First-principles data

At the HSE06 level, a substitutional Be impurity at the Ga site (Be_Ga) in β-Ga2O3 (charge +1, spin 1, on the Ga site with 4 O at a mean 1.84 Å, about C1 symmetry, nucleus: Ga with 6 O at 1.91 to 2.13 Å, 4.25 Å from the atom with the most spin) (remark: a lower, rearranged state exists; the isotropic part lacks core polarization) shows a ⁶⁹Ga A-tensor eigenvalue of least magnitude of -15.7 MHz, a middle principal value of A(⁶⁹Ga) by magnitude of -15.9 MHz and a gallium-69 hyperfine parameter along the principal axis of strongest coupling of -16.3 MHz.
According to HSE06, the Ir interstitial (Ir_i) in wurtzite GaN (space group P63mc) (charge 0, spin 1/2, about Cs symmetry, nucleus: Ga with 4 N at 1.91 to 2.06 Å and 1 Ir at 2.43 Å, 2.43 Å from the atom with the most spin, mean of 2 alike) (remark: the isotropic part lacks core polarization) has a ⁶⁹Ga A-tensor eigenvalue of least magnitude of -92.3 MHz, a middle principal value of A(⁶⁹Ga) by magnitude of -105 MHz and a gallium-69 hyperfine parameter along the principal axis of strongest coupling of -109 MHz.
According to HSE06, O on P's site next to Si on Ga's site in zinc-blende GaP (space group F-43m) (charge +1, spin 1/2, about Cs symmetry, nucleus: Ga with 4 P at 2.36 to 2.39 Å, 3.82 Å from the atom with the most spin, mean of 2 alike) (remark: this charge is never the stable one; the isotropic part lacks core polarization) has a ⁶⁹Ga A-tensor eigenvalue of least magnitude of 51.1 MHz, a middle principal value of A(⁶⁹Ga) by magnitude of 51.9 MHz and a gallium-69 hyperfine parameter along the principal axis of strongest coupling of 57.7 MHz.